Computed values

We ran r2SCAN meta-GGA on AsLa2Ni2Sb (space group No. 38) and found that its cell volume per atom is 22.2 A^3/atom. We ran DFT (PBEsol) on CoNbO3 (cobalt niobium oxide) (space group No. 148) and found that its lowest q = 0 optical phonon frequency ν_opt (minus sign if imaginary) is 130.9 1/cm. We ran r2SCAN meta-GGA on In2MgS2Te2 (space group No. 5) and found that its heat of formation is -0.81 eV atom⁻¹. We ran PET-OMAD-S (machine-learned potential) on the Hf-Pt-Pd compound Hf4PtPd (space group No. 123) (-2.4% [001] uniaxial strain) and found that its lowest q = 0 optical phonon frequency ν_opt (minus sign if imaginary) is 61.84 1/cm. We ran r2SCAN+rVV10+SOC on AgSr2Br5 (silver strontium bromide) (space group No. 15) (remark: doubtful: it includes the strain energy of another functional's geometry) and found that its heat of formation is -2.12 eV atom⁻¹. We ran r2SCAN+D4 on pyroxene-type BiGaO3 (+1.2% [001] uniaxial strain) and found that its energy difference ΔE with respect to the unstrained lattice is 0.443 meV per atom and its longitudinal stress in uniaxial tension (+) or compression (−) is 0.863 GPa. When PbSc2RuO6 (lead scandium ruthenium oxide) (space group No. 146) (-1% equibiaxial strain in (0001)) is calculated with DFT (PBEsol), the cell volume per atom is 12.4 A^3/atom. When the Nb-Rh compound NbRh (space group No. 10) (pressure: 12 GPa) is calculated with DFT (PBEsol), the mean density of states in a window of roughly ±0.2 eV centred on EF is 0.938 states/eV per atom.